| crystal | space group | functional | remark | result |
|---|---|---|---|---|
| PdAuBi6 | R-3 | r²SCAN+rVV10 | - | number of electrons in occupied 4d states per Pd atom 9.3; occupied Pd 4d band centre relative to E_F -3.37 eV; number of electrons in occupied 5d states per Au atom 9.6; occupied Au 5d band centre relative to E_F -4.98 eV; number of electrons in occupied 6s states per Bi atom 1.9; occupied Bi 6s band centre relative to E_F -10.89 eV |
| Ga9Ni13 | C2/m | DFT (r2SCAN) | metallic, and in good metals electrons carry most of the heat | B/G 2.38; speed of sound (longitudinal) 5.58 km/s; v_t 2.90 km/s; average elastic wave velocity v_m 3.24 km/s; θ_D 422 K; minimum lattice thermal conductivity κ_min 1.2 W/mK |
| Au3Ga2Bi | Pmmn | hybrid DFT (HSE06) | - | calculated E_g (with SOC) 0.00 eV |
| La2Ni3ZnGe4 | P-4m2 | DFT (r2SCAN) | - | N_5d(E_F) of La in states/(eV·La atom) 0.48; N_4f(E_F) of La in states/(eV·La atom) 0.086; N_3d(E_F) of Ni in states/(eV·Ni atom) 0.52; N_3d(E_F) of Zn in states/(eV·Zn atom) 0.013; N_4s(E_F) of Ge in states/(eV·Ge atom) 0.042; N_4p(E_F) of Ge in states/(eV·Ge atom) 0.30 |
| AgAs2In3S2 | P-4m2 | r²SCAN+rVV10 shifted to the HSE06 gap | - | real part of the refractive index at 589 nm with the electric field perpendicular to c 3.06; refractive index for 589 nm light polarised parallel to the c-axis 3.07 |
| NdTeF | P4/nmm | r²SCAN shifted to the HSE06 gap | - | real part of the refractive index at 589 nm with the electric field perpendicular to c 3.20; refractive index for 589 nm light polarised parallel to the c-axis 2.90 |
| CMnO3 | P2/c | r²SCAN+U | - | 11 component of the elastic stiffness tensor in Voigt notation 129 GPa; 12 component of the elastic stiffness tensor in Voigt notation 95.2 GPa; 13 component of the elastic stiffness tensor in Voigt notation 102 GPa; 22 component of the elastic stiffness tensor in Voigt notation 181 GPa; 23 component of the elastic stiffness tensor in Voigt notation 61.3 GPa; 33 component of the elastic stiffness tensor in Voigt notation 177 GPa |
| PSe5Ti4 | C2/m | DFT (r2SCAN) | - | density of states at the Fermi level 0.46 per eV per atom |
| Cs2Pd3Po4 | Fmmm | DFT (r2SCAN) | - | r2SCAN band gap without spin-orbit coupling 0.32 eV |
| F6RhSr | Fm-3m | DFT (r2SCAN) | - | magnetization M 0.00 μ_B/atom |
| Rb2ZnU3S8 | R3m | r²SCAN+rVV10 | - | ΔE_f -1.55 eV per atom |
| Al4La2MgPt3 | P-4m2 | DFT (r2SCAN) | metallic, and in good metals electrons carry most of the heat | B/G 3.45; speed of sound (longitudinal) 4.23 km/s; v_t 1.93 km/s; average elastic wave velocity v_m 2.18 km/s; θ_D 238 K; minimum lattice thermal conductivity κ_min 0.61 W/mK |
| GeRhSr4 | C2/c | DFT (r2SCAN) | - | average Bader charge of Sr 1.13 e; average Bader charge of Rh -2.06 e; average Bader charge of Ge -2.45 e |
| NaCeNiF6 | P-31c | hybrid DFT (HSE06) | - | calculated bandgap energy 4.40 eV |
| Cl4FeNa2 | Pbam | hybrid DFT (HSE06) | - | max. abs. magnetic moment per Fe atom (within atomic spheres) 3.61 μB |
| Ti3Nb3Au2 | R32 | DFT (r2SCAN) | - | mean atoms-in-molecules (AIM) basin volume for Ti 11.2 Å^3; mean atoms-in-molecules (AIM) basin volume for Nb 17.7 Å^3; mean atoms-in-molecules (AIM) basin volume for Au 24.9 Å^3 |
| ZrTiSi4 | Amm2 | DFT (r2SCAN) | - | magnitude of the Ti quadrupole coupling constant 5.54 MHz; Ti NQR frequency ν_NQR (highest line) 1.16 MHz |
| As2Mn2Sr | I4/mmm | r²SCAN shifted to the HSE06 gap | - | real part of the refractive index at 589 nm with the electric field perpendicular to c 3.61; refractive index for 589 nm light polarised parallel to the c-axis 4.01 |
| ordered Na0.5Li0.5F | R-3m | DFT (r2SCAN) | - | volume 10.0 Å³ per atom |
| CuMgIn4S8 | R3m | DFT (r2SCAN) | - | magnitude of the Mg quadrupole coupling constant 0.544 MHz; Mg NQR frequency ν_NQR (highest line) 0.163 MHz |
| CaNi4Ga | Cmmm | DFT (r2SCAN) | - | ε″ (interband, 0.5 eV) 71; ε″ (interband, 0.75 eV) 53; ε″ (interband, 1 eV) 33; ε″ (interband, 1.25 eV) 29; ε″ (interband, 1.5 eV) 22; ε″ (interband, 2 eV) 19 |
| MgPaSbO6 | P-31c | DFT (r2SCAN) | - | magnitude of the O quadrupole coupling constant 4.86 MHz; O NQR frequency ν_NQR (highest line) 1.41 MHz |
| C8H5FO4 | P21/m | r²SCAN+rVV10 | - | number of electrons in occupied 2p states per C atom 2.5; C 2p-band center vs. VBM (occupied states) -4.90 eV; number of electrons in occupied 1s states per H atom 0.6; H 1s-band center vs. VBM (occupied states) -6.30 eV; number of electrons in occupied 2p states per O atom 4.7; O 2p-band center vs. VBM (occupied states) -3.83 eV |
| F6FeInV | C2 | r²SCAN+U | - | electron DOS mass m_de 17 m_0; N_c at 300 K 1.8e+21 per cm³; energy separation to the next conduction band of the same spin 1.31 eV; m_dh* 20 m_0; effective density of states in the valence band at 300 K 2.2e+21 per cm³; spacing between the uppermost valence band and the next one of like spin 0.22 eV |